DFT results

B<sub>2</sub>V<sub>3</sub> (space group P4/mbm), (101) facet, 7.9-Å-thick slab | DFT-HSE06 (remark: doubtful: it includes the strain energy of another functional's geometry) | surface energy 4.24 J/m2
Pt<sub>8</sub>W (space group I4/mmm) | mBEEF | density of states within about 0.4 eV of the Fermi level 0.829 states/eV per atom